We ran r2SCAN on NbRbO3 (space group Cc) and found that its magnetization M is 0.00 μB per atom.
We ran r²SCANh on TaTi2BiNa2O3F12 (space group Cc) and found that its atomic volume is 14.4 Å³ per atom.
When NbHg2SbO6 (space group C2) is calculated with HSE06, the calculated energy band gap is 3.15 eV.
We ran perturbation theory (r²SCAN) on PtBa2Te (space group Fm-3m) (temperature: 600, bands: hse06, carriers: electrons, doping: 19) and found that its high-frequency dielectric constant used as input to AMSET is 11.3.